{"formula": "MnIn31O32", "sg": "I4mm", "xc": "DFT (r2SCAN)", "remark": "the magnetic order is undecided", "largest atomic moment [μB]": 3.14, "magnetisation [T]": 0.04, "lead of parallel spins over the best other order [meV per magnetic atom]": 0.0}
{"formula": "Zr3Cu3O", "sg": "Fd-3m", "case": "H interstitial", "xc": "DFT (r2SCAN)", "remark": "with a doubt in its output", "binding energy of one added H atom [eV]": 0.44}
{"formula": "Cu3VTe3Se", "sg": "R3m", "xc": "r2SCAN+rVV10", "volume [Å³/atom]": 24.1}
{"formula": "CaMgTe2O8", "sg": "P2/c", "xc": "r2SCAN+rVV10", "energy of formation [eV/atom]": -1.89}
{"formula": "Sc2OsPb", "sg": "P4/mmm", "case": "(001) slab", "xc": "DFT (r2SCAN)", "surface energy [J/m2]": 0.91}
{"formula": "Hf2Sb2H", "sg": "C2/m", "xc": "DFT (r2SCAN)", "volume [Å³/atom]": 18.9}
{"formula": "Zr7GeMo4O16(PO4)8", "sg": "P1", "xc": "hybrid DFT (HSE06)", "volume [Å³/atom]": 15.3}
{"formula": "Sm2InTe", "sg": "Cmcm", "xc": "r2SCAN+rVV10", "remark": "4f levels left out", "theoretical band gap [eV]": 0.00}